Simulation summary

formula & symmetry & system & method & bulk modulus K [GPa] \\
\hline
LuYO$_{3}$ & P$\bar{3}$m1, No. 164 & 2:2 superlattice & MACE-MPA-0 (machine-learned potential) & 157 \\